DFT results

Within PBE, a Sn-on-Al substitution (SnAl) in ordered Ga0.5Al0.5As (space group Pmn21, No. 31) (site fraction 1/8) is found to have a substitution energy of 1.60 eV.
Within SevenNet-0 (machine-learned potential), an Ag-on-Au substitution (AgAu) in TiAu4 (space group C2/m, No. 12) (site fraction 1/24) is found to have a substitution energy of 0.14 eV.